Calculated properties

According to PBEsol ΔSCF on r2SCAN+rVV10 geometries, a surface Ni atom (bonded to 6 Al and 4 Ni, and to Si of the adsorbate; 0.1 Å below the adsorbate-free surface's top heavy atom) beside reacted SiMeCl3 (split into CH3Cl2Si (on Ni) and Cl (on Al and Ni)) on bare NiAl(110) (coverage 1.08 per nm²) (remark: its lab check passed, but had no case like this; other products may be lower) has a binding energy of the Ni 2p3/2 photoemission line (zero at the Fermi level, calibrated using one measured line) of 853.45 eV and a Ni 2p3/2 chemical shift referenced to the substrate's own Ni 2p3/2 line of 0.58 eV. According to r2SCAN ΔSCF on r2SCAN+rVV10 geometries, a surface Ni atom (bonded to 4 Si, and to Cl of the adsorbate; 0.1 Å above the adsorbate-free surface's top heavy atom; one of 2 alike) beside reacted MoCl5 (split into Cl4Mo (on Ni and Si) and Cl (on Si)) on clean NiSi(010) slab (Miller indices referred to the Pnma cell with b shortest) (adsorbate coverage of 0.89 per nm²) (remark: its lab check passed, but had no case like this; the thin slab distorts; the surface is metastable, as it has a lower form; its calibration, in a metal, may not carry over; other products may be lower) has a binding energy of the Ni 2p3/2 photoemission line (zero at the Fermi level, calibrated using one measured line) of 852.80 eV.